First-principles data

When PrNdCu2O2S2 (P4mm) is calculated with r²SCAN, the electron band mass is 0.41 m_0. When Sr3Te2O9 (P6_3/mmc) is calculated with r²SCAN, the electron band mass is 0.45 m_0. When CaAgScCl6 (P-31c) is calculated with r²SCAN+rVV10, the electron band mass is 2.30 m_0. When K2SbB3O8 (P2_1/c) is calculated with r²SCAN, the electron band mass is 0.74 m_0. When CuZnBr4 (I-4) is calculated with r²SCAN+rVV10, the electron band mass is 5.30 m_0. We ran r²SCAN+rVV10 on NaMgInBr6 (P-31c) and found that its electron band mass is 0.61 m_0. We ran r²SCAN on orthorhombic MgB12C2 and found that its electron band mass is 0.56 m_0. We ran r²SCAN+rVV10 on C34H32N2O4 (P-1) and found that its electron band mass is 12.00 m_0. We ran r²SCAN+rVV10 on C15H18N2O2 (P1) and found that its electron band mass is 8.10 m_0. When C9H17CoN6 (P-1) is calculated with r²SCAN+rVV10, the electron band mass is 13.00 m_0. When MgHgS2 (Cm) is calculated with r²SCAN, the electron band mass is 0.21 m_0. We ran r²SCAN+U on inverse spinel NiAl2O4 (Imma) and found that its electron band mass is 5.00 m_0. When LiRa4Sb3O12 (Im-3m) is calculated with r²SCAN, the electron band mass is 0.37 m_0. When Cs5IF4 (C2/m) is calculated with r²SCAN+rVV10, the electron band mass is 0.47 m_0. We ran r²SCAN on Fr2LiRh3F12 (R-3m) and found that its electron band mass is 6.10 m_0. We ran r²SCAN+U+rVV10 on InCrSnF6 (P3m1) and found that its electron band mass is 1.70 m_0.